{"compound": "model 2 of the a-SiO2/a-InGaZnO4 interface with a nearby oxygen vacancy", "system": "distance from interface 2 into the amorphous InGaZnO4: 3.4 Å", "method": "HSE", "remark": "one site in one model; a metastable level; the glass itself may hold the carrier; this method missed its lab check", "transition level above valence band of amorphous InGaZnO4 (+1/0) [eV]": 2.06}
{"compound": "vacant O site near the boundary between non-crystalline Al2O3 and non-crystalline InGaZnO4", "system": "z = 0.6 Å into a-Al2O3 (z = 0 at interface 1), bonding neighbors: 3 Al", "method": "HSE", "remark": "one site in one model; one charge is only metastable; not converged with the cell's size; a lower structure may be missing; this method missed its lab check", "transition level above valence band of amorphous InGaZnO4 (+2/0) [eV]": 4.33, "transition level below conduction band of amorphous InGaZnO4 (+2/0) [eV]": -1.71, "transition level above valence band of amorphous Al2O3 (+2/0) [eV]": 3.97, "transition level below conduction band of amorphous Al2O3 (+2/0) [eV]": 1.47}